r²SCAN gives the point defect Al_C (site 1 of 3) in monoclinic Ge2Si3C3 [Pm] (site fraction 1/12) a substitution energy of 1.1 eV.
SG4 gives the point defect Pt_In in L12 Ag3In (site fraction 1/8) (remark: doubtful) a substitution energy of 0.2 eV.